With r2SCAN+rVV10, we obtain for YInTeSe [R3m, no. 160] (at 300 K) a frequency below which heat is carried in 100 nm grains (50%) of 37 cm-1 and a frequency below which heat is carried in 100 nm grains (90%) of 156 cm-1. With r²SCAN, we obtain for CaZrV₂O₈ [I-4m2, no. 119] (at 300 K) a frequency below which heat is carried in 100 nm grains (50%) of 98 cm-1 and a frequency below which heat is carried in 100 nm grains (90%) of 276 cm-1. With r²SCAN, we obtain for GeSiON2 [P21] (at 300 K) a frequency below which heat is carried in 100 nm grains (50%) of 125 cm-1 and a frequency below which heat is carried in 100 nm grains (90%) of 244 cm-1. With r²SCAN, we obtain for Rb₂PtC₂ [P-3m1, no. 164] (at 600 K) a frequency below which heat is carried in 100 nm grains (50%) of 91 cm-1 and a frequency below which heat is carried in 100 nm grains (90%) of 437 cm-1. Calculations on ZnVSiO₅ [P-1, no. 2] (at 600 K) with r2SCAN+U yield a frequency below which heat is carried in 100 nm grains (50%) of 113 cm-1 and a frequency below which heat is carried in 100 nm grains (90%) of 489 cm-1. Calculations on scandium(III) tellurite (Sc₂(TeO₃)₃) [P6₃/m, no. 176] (at 600 K) with r²SCAN yield a frequency below which heat is carried in 100 nm grains (50%) of 33 cm-1 and a frequency below which heat is carried in 100 nm grains (90%) of 193 cm-1. Calculations on Ge₃Si₂O(PO₄)₆ [P-31c, no. 163] (at 300 K) with r²SCAN yield a frequency below which heat is carried in 100 nm grains (50%) of 70 cm-1 and a frequency below which heat is carried in 100 nm grains (90%) of 268 cm-1. Calculations on tantalum(III) nitride (TaN) [I4₁md, no. 109] (at 600 K) with r²SCAN yield a frequency below which heat is carried in 100 nm grains (50%) of 170 cm-1 and a frequency below which heat is carried in 100 nm grains (90%) of 225 cm-1.